Calculated properties

[r²SCAN+rVV10] IrTe₂/1L α-In₂Se₃ (octahedral In down): work per unit area to rigidly separate the interface = 0.362 J m⁻², interfacial spacing = 3.106 Å, vacuum level shift on adding the 2D layer = -0.891 eV
[r²SCAN+rVV10 with HSE06 band edges] Pt₂SnS₆ in C2/m, monoclinic, interstitial Pt, in the growth regime where the defect forms most readily (remark: further charges may be stable): E_form at the VBM (q = +2) = -0.03 eV
[r²SCAN+rVV10] MoO3 on HfNBr (remark: unreliable, as it has next to no gap): interlayer spacing = 2.951 Å, interfacial dipole = 0.399 eV
[r²SCAN + SOC] Ba₃(BO₃)As in P6₃/mmc, hexagonal, mobile electrons: Seebeck coefficient S at T = 600 K and doping concentration 1e+21 cm⁻³ = -132 μV K⁻¹
[r²SCAN + SOC] SrBiS₂F in P4/nmm, tetragonal (remark: The undoped crystal's own electrons and holes change the coefficient by 10 μV/K or more up to 10¹⁸ per cm³ at 600 K and up to 10¹⁹ at 900 K, and the second set's often at heavier doping and lower temperature too. Those values, of which some even have their sign reversed, hang on the gap, and on giving electrons and holes the same relaxation time. r2SCAN usually makes a gap too narrow. HSE06 gives these bands a gap of 0.70 eV): intrinsic c-axis thermopower at 300 K = 438 μV K⁻¹, intrinsic c-axis thermopower at 600 K = 327 μV K⁻¹
[r²SCAN + SOC] MnCoGe in P4/nmm, tetragonal: orbital moment per Mn atom (M ∥ c) = 0.018 μ_B, orbital moment per Co atom (M ∥ c) = 0.015 μ_B, orbital moment per Ge atom (M ∥ c) = 0.003 μ_B, manganese orbital moment m_orb for S ∥ a = 0.016 μ_B, cobalt orbital moment m_orb for S ∥ a = 0.015 μ_B, germanium orbital moment m_orb for S ∥ a = 0.002 μ_B
[r²SCAN+rVV10] iridium(III) iodide in R-3, rhombohedral: Ir-site Vzz = 3.90 ×10²¹ V/m², EFG asymmetry parameter η at the Ir site = 0.00, Ir NQCC (absolute value) = 76.9 MHz, maximum iridium nuclear quadrupole resonance (NQR) frequency = 38.4 MHz
[DFT (r2SCAN)] BiIrO₄ in C2/c, monoclinic: Ir NQCC (absolute value) = 331 MHz, maximum iridium nuclear quadrupole resonance (NQR) frequency = 174 MHz